Calculated properties

According to hybrid DFT (HSE06), InCu6Ag [P-6m2, hexagonal] (remark: without LO-TO splitting) has a highest zone-center phonon of 211 cm⁻¹.

According to vdW-DF-C09, Rb2LiBi [Cmcm] (remark: without LO-TO splitting) has a highest zone-center phonon of 431 cm⁻¹.